First-principles data

DFT (r2SCAN) predicts that the neutral C_B defect in Zr6B2CS3 (P-1) (36-atom supercell) has an average DOS within approximately ±0.4 eV of the Fermi level of 0.309 states/eV per atom.
WC gives NbMo (P4/nmm) an average DOS within approximately ±0.2 eV of the Fermi level of 0.631 states/eV per atom.
DFT (PBEsol) gives the O_N defect (site 2 of 3) in Nb6CN5 (P-6m2) (1-in-20 replacement) an average DOS within approximately ±0.4 eV of the Fermi level of 0.251 states/eV per atom.
DFT-LDA predicts that the (100) surface of Cs2CuBrCl6 (I4/mmm) (11.2 Å film) has an EA of 6.31 eV.
r2SCAN+D3(BJ)-ATM predicts that paramontroseite VO2 (Pnma) has an average DOS within approximately ±0.4 eV of the Fermi level of 0.405 states/eV per atom, an electron spin polarization in an energy window around EF of 99.91 % and a max. atomic spin moment ms of 0.913 Bohr magnetons.
hybrid DFT (HSE06) predicts that the (101) facet of Sc2Cu2Bi (P4/mbm) (10.0 Å thick film) (remark: doubtful: it includes the strain energy of another functional's geometry) has a specific surface energy of 1.26 J/m2.
HISS gives Ta3NbC2N2 (P-6m2) an average DOS within approximately ±0.4 eV of the Fermi level of 0.414 states/eV per atom.
PBEsol+DMFT predicts that the (001) surface of Nb2Co7 (C2/m) (17.5 Å film) has a largest persistent d-electron local moment in the paramagnet of 0.746 Bohr magnetons, a max. instantaneous d moment of 1.776 Bohr magnetons and a quasiparticle mass enhancement factor m*/mb of 1.746.